Formula, Symmetry, System, Method, Result
SrPbF4, #166, +1% isotropic strain within the (0001) plane, HSE06@PBE, calculated band gap E_g 6.0 eV
ordered W0.5Mo0.5, #67, -, GGA-PBEsol, cell parameter a 3.141 Å; b 4.448 Å; c 8.900 Å; mass density 14.95 g cm⁻³; average nearest-neighbor distance ⟨d_NN⟩ 2.717 Å; shortest bond length from W to its first coordination sphere 2.723 Å